Sc<sub>2</sub>GeN (10-10) (P6<sub>3</sub>/mmc), 13.9-Å-thick slab by DFT (PBEsol) (remark: doubtful: the cell's symmetry or starting geometry may have kept it from a lower structure) => specific surface energy 2.01 J/m^2
Ni<sub>2</sub>AuIn (10-10) (P6mm), 10.2-Å-thick slab by r2SCAN meta-GGA => electronic DOS in a window of about ±0.2 eV centered on the Fermi energy 0.652 states/eV per atom